Calculated properties

compound; space group; system; functional; mean interatomic distance between platinum and its 10 nearest neighbouring atoms [Å]
AuPt; Cmme; m/n superlattice, m = 4, n = 4; DFT (PBEsol); 2.756